Simulation summary

Formula & Space group & Case & Theory & Remark & Result \\
\hline
cubic MgTi2O4 & Fd-3m & ε_biax = +3% in the (110) plane, all other strains zero & PBEsol+DMFT & - & highest long-lived on-site d-electron moment in the paramagnetic (PM) phase 0.626 μ_B; largest instantaneous d-shell magnetic moment 1.381 μ_B; quasiparticle mass enhancement 2.019 \\
MgCdCo2O4 & R3m & - & PBEsol+DMFT & not the ground state & highest long-lived on-site d-electron moment in the paramagnetic (PM) phase 2.858 μ_B; largest instantaneous d-shell magnetic moment 2.883 μ_B \\
hcp Ru & P63/mmc & - & PBEsol+DMFT & - & highest long-lived on-site d-electron moment in the paramagnetic (PM) phase 0.081 μ_B; largest instantaneous d-shell magnetic moment 1.583 μ_B; quasiparticle mass enhancement 1.182 \\
tetragonal YPt2NiB & P4/mmm & - & PBEsol+DMFT & - & highest long-lived on-site d-electron moment in the paramagnetic (PM) phase 0.096 μ_B; largest instantaneous d-shell magnetic moment 0.997 μ_B; quasiparticle mass enhancement 1.143 \\
orthorhombic Pd3Al & Immm & - & PBEsol+DMFT & - & highest long-lived on-site d-electron moment in the paramagnetic (PM) phase 0.016 μ_B; largest instantaneous d-shell magnetic moment 0.696 μ_B; quasiparticle mass enhancement 1.037 \\
tetragonal HfZrCo2As2 & P-4m2 & - & PBEsol+DMFT & - & highest long-lived on-site d-electron moment in the paramagnetic (PM) phase 0.045 μ_B; largest instantaneous d-shell magnetic moment 1.345 μ_B \\
rhombohedral Rb3RhF6 & R-3 & - & PBEsol+DMFT & - & highest long-lived on-site d-electron moment in the paramagnetic (PM) phase 0.041 μ_B; largest instantaneous d-shell magnetic moment 0.792 μ_B \\
trigonal TcNiPdSe6 & P312 & - & PBEsol+DMFT & - & highest long-lived on-site d-electron moment in the paramagnetic (PM) phase 1.504 μ_B; largest instantaneous d-shell magnetic moment 2.220 μ_B \\
MoB & I41/amd & - & PBEsol+DMFT & - & highest long-lived on-site d-electron moment in the paramagnetic (PM) phase 0.025 μ_B; largest instantaneous d-shell magnetic moment 1.717 μ_B; quasiparticle mass enhancement 1.080 \\
cubic NiInGe & F-43m & - & PBEsol+DMFT & - & highest long-lived on-site d-electron moment in the paramagnetic (PM) phase 0.008 μ_B; largest instantaneous d-shell magnetic moment 0.958 μ_B; quasiparticle mass enhancement 1.097 \\
cubic ScRuRhGa & F-43m & - & PBEsol+DMFT & - & highest long-lived on-site d-electron moment in the paramagnetic (PM) phase 0.104 μ_B; largest instantaneous d-shell magnetic moment 1.432 μ_B; quasiparticle mass enhancement 1.106 \\
cubic SrTiIrIn & F-43m & - & PBEsol+DMFT & - & highest long-lived on-site d-electron moment in the paramagnetic (PM) phase 0.077 μ_B; largest instantaneous d-shell magnetic moment 1.695 μ_B \\